Simulation summary

Calculations on TaRh<sub>2</sub>Te<sub>6</sub> (C2/m, No. 12) with r2SCAN+rVV10 yield a L* of 75, a redness (a*) of 1, a CIELAB b* of 0.00 and a C*<sub>ab</sub> of 1.

With r2SCAN meta-GGA, we obtain for Ni<sub>4</sub>IrPt<sub>4</sub> (I4/mmm, No. 139) a L* of 88, a redness (a*) of -2, a CIELAB b* of 4 and a C*<sub>ab</sub> of 4.

With r2SCAN meta-GGA, we obtain for Pd<sub>2</sub>Pt<sub>3</sub>Zn<sub>4</sub> (P-3m1, No. 164) a L* of 82, a redness (a*) of 0.00, a CIELAB b* of 9 and a C*<sub>ab</sub> of 9.

Calculations on Pd2Au3In2 (C2/m) with r2SCAN meta-GGA yield a L* of 79, a redness (a*) of 5, a CIELAB b* of 6 and a C*<sub>ab</sub> of 8.

Calculations on CaLaMg (I4mm, No. 107) with r2SCAN meta-GGA yield a L* of 83, a redness (a*) of 3, a CIELAB b* of 7 and a C*<sub>ab</sub> of 8.

Calculations on Ti<sub>5</sub>Mn<sub>3</sub> (P4/mmm, No. 123) with r2SCAN meta-GGA yield a L* of 78, a redness (a*) of 0.00, a CIELAB b* of 0.00 and a C*<sub>ab</sub> of 1.

With r2SCAN meta-GGA, we obtain for CrCoRu<sub>2</sub> (P4/mmm, No. 123) a L* of 85, a redness (a*) of 0.00, a CIELAB b* of 0.00 and a C*<sub>ab</sub> of 0.00.

With r2SCAN meta-GGA, we obtain for Ag<sub>5</sub>AuZn<sub>2</sub> (Pbam, No. 55) a L* of 91, a redness (a*) of 4, a CIELAB b* of 9 and a C*<sub>ab</sub> of 9.